Calculated properties

DFT (PBEsol) predicts that TaTi2NbAl4 in I4/mmm has a density of states within about 0.4 eV of the Fermi level of 0.685 states/eV per atom and an energy of mixing from TiNbAl2 and TaTiAl2 in the P4/mmm structure of 1.066 meV/atom.

DFT (PBEsol) predicts that a neutral iron antisite on the silicon site (Fe_Si) (next to 1 Fe, 6 Mn and 6 Si) in Mn3FeSi4 in R3 (calculated in a cell of 32 atoms) (remark: doubtful) has a density of states within about 0.4 eV of the Fermi level of 0.865 states/eV per atom, a spin polarisation near the Fermi level of -17.23 %, a net spin moment of the cell of 7.518 μB and a largest spin moment on one atom of 0.906 μB.

DFT (PBEsol) gives a ruthenium dopant on an antimony site (Ru_Sb) in a sheet of AgSbGa2S5 (1 out of 4) a substitution energy of -0.5 eV.

revTPSS predicts that SnO2 (stannic oxide) in P6222 (remark: doubtful: it includes the strain energy of another functional's geometry) has an energy of formation of -1.3 eV/atom. Experimentally, SnO2 (rutile, P42/mnm) has a formation enthalpy of -138.8 kcal/mol.

hybrid DFT (HSE06) gives the (110) face of RhCu in I41/amd (11.7 Å slab) a density of states within about 0.2 eV of the Fermi level of 0.569 states/eV per atom.

optPBE-vdW predicts that Au5CuSn6 in P-31m has a density of states within about 0.4 eV of the Fermi level of 0.366 states/eV per atom.

OFR2 predicts that A15 Nb3Si in Pm-3n has a density of states within about 0.4 eV of the Fermi level of 1.067 states/eV per atom.

HSE06+D3(BJ) predicts that ZrSnS2Se2 in C2/m has a calculated widest gap near the Fermi level of 0.438 eV and a calculated gap between filled and empty levels of 0.438 eV.

DFT (PBEsol) predicts that the (101) face of Sc3Ru2Co in P4/mmm (11.9 Å slab) has a work function of 3.6 eV.

hybrid DFT (HSE06) gives the (010) face of Ta2Co3Cu3 in Cm (9.0 Å slab) a work function of 4.4 eV.

DFT (r2SCAN) predicts that a neutral Ru vacancy (next to 2 Nb, 5 Ru and 6 Ta) in Ta5NbRu6 in C2/m (24-atom cell, from the pure elements) has a defect formation energy of 2.5 eV.

optB88-vdW gives In substituting for Sn in YRh2Sn in I4/mmm (1 in 8) a density of states within about 0.4 eV of the Fermi level of 0.459 states/eV per atom.

hybrid DFT (HSE06) predicts that Ru substituting for Cu in stannite Cu2HgSiTe4 in I-42m (1 in 8) has a calculated gap between filled and empty levels of 0.000 eV.

DFT (r2SCAN) predicts that a neutral manganese antisite on the vanadium site (Mn_V) in YMnVSi2 in I-4m2 (calculated in a cell of 25 atoms) (remark: doubtful) has a mean outward shift of the defect site's first shell of neighbours of 0.003 Å and a largest shift of a host atom of 0.053 Å.

DFT (r2SCAN) gives the (100) face of Ta8Pd in I4/mmm (4.8 Å slab) a work function of 3.7 eV.

DFT (r2SCAN) predicts that a (100)-oriented film of CrP2 (chromium diphosphide) (around 7 Å in thickness) has a work function of 4.7 eV.

DFT-LDA gives neutral carbon in an interstitial position (C_i) in ilmenite cadmium metastannate (pure-element reservoirs, 40-atom supercell) (remark: doubtful: it includes the strain energy of another functional's geometry) a defect formation energy of 5.0 eV.

HSE06+D3(BJ) gives a neutral Bi vacancy in BiSb2Te4 in R-3m (28-atom cell, from the pure elements) (remark: doubtful: it includes the strain energy of another functional's geometry) a defect formation energy of -0.4 eV.

r2SCAN-L gives a neutral gold-site vacancy (V_Au) in AuAg2In in P-3m1 (pure-element reservoirs, 36-atom supercell) (remark: doubtful: it includes the strain energy of another functional's geometry) a defect formation energy of 0.7 eV.

PET-OMat-S (machine-learned potential) gives ordered BaSb0.25As0.75 in P1 a volume of 36 Å³/atom.

hybrid DFT (HSE06) gives the (11-20) face of Pb2CdTe3 in P-3m1 (11.1 Å slab) an electron affinity of 3.8 eV.

PET-OMat-S (machine-learned potential) predicts that CsHSe in R3m has an elastic constant C44 of 5.25 GPa, a Poisson's ratio (Hill average) of 0.344, a longitudinal speed of sound in a polycrystal of 1.921 km/s, a transverse speed of sound in a polycrystal of 0.937 km/s and an elastic Debye temperature of 95.03 K.

DFT-LDA predicts that a neutral Sb vacancy in Ga6P5Sb in P3m1 (48-atom cell) has a calculated gap between filled and empty levels of 0.000 eV.

DFT (r2SCAN) gives an ultrathin sheet of InSb2Te4 in R-3m (2 monolayers) a density of states within about 0.2 eV of the Fermi level of 0.430 states/eV per atom.

DFT (PBEsol) predicts that a neutral titanium-site vacancy (V_Ti) in TiAgAl2 in P4/mmm (pure-element reservoirs, 32-atom supercell) has a defect formation energy of 1.9 eV.

PET-OMAD-S (machine-learned potential) gives Ag12AlSn3 in P4/mmm an elastic constant C44 of 31.65 GPa and a Poisson's ratio (Hill average) of 0.396.

DFT-LDA predicts that the (311) face of La2NiGa6 in Fm-3m (10.6 Å slab) has a density of states within about 0.2 eV of the Fermi level of 0.436 states/eV per atom.

DFT (PBEsol) gives a neutral titanium antisite on the vanadium site (Ti_V) in a sheet of TiV2Se6 (pure-element reservoirs, 27-atom supercell) a defect formation energy of -1.1 eV.

PET-OMat-S (machine-learned potential) predicts that TaW2Mo2 in R-3m has a shear modulus (Hill average) of 104.3 GPa, a Young's modulus (Hill average) of 275.6 GPa, an elastic constant C11 of 388.9 GPa, an elastic constant C12 of 183.7 GPa, an elastic constant C13 of 195.7 GPa and an elastic constant C33 of 384.3 GPa.

optB88-vdW predicts that a selenium dopant on a nitrogen site (Se_N) in Ba3NF3 in P21/m (1 out of 4) (remark: doubtful: the moment doesn't fit the electron count, so bands are partly filled on this k-mesh) has a calculated widest gap near the Fermi level of 0.983 eV and a calculated gap between filled and empty levels of 0.000 eV.

DFT (r2SCAN) gives the (101) face of Ra2TeH2 in I4/mmm (8.5 Å slab) an electron affinity of 0.5 eV.

r2SCAN+SOC gives the (110) face of V8Au in I4/mmm (18.8 Å slab) a density of states within about 0.2 eV of the Fermi level of 1.145 states/eV per atom.